Computed values

r2SCAN-D4//ωB97X-D3(BJ) predicts that I atom loss from gaseous FeI₂(CO)₂ to form FeI(CO)₂ (remark: not checked against measurements; a ground state's spin is unsure) has a bond dissociation energy (BDE) at 0 K of 1.92 eV.